DFT results

the reaction ZrCl4* + H* → ZrCl3* + HCl* on Al-terminated D023-ZrAl3(110) by optB88-vdW//rev-vdW-DF2 (remark: the same calculation in rev-vdW-DF2 missed its lab check) => reaction barrier referenced to the separately adsorbed reactants 2.55 eV
step Mo(CO)6* + O* → Mo(CO)5* + CO2* on Mo(321) with a preadsorbed O coverage of 10.8 nm⁻², slab cell with a surface area of 1.67 nm² by r2SCAN+rVV10//rev-vdW-DF2 (remark: the same calculation in rev-vdW-DF2 missed its lab check on clean surfaces' barriers; an adsorbed state may be short-lived; the barrier may be too high, as the path starts above the reactants' lowest state) => reaction barrier referenced to the separately adsorbed reactants 3.36 eV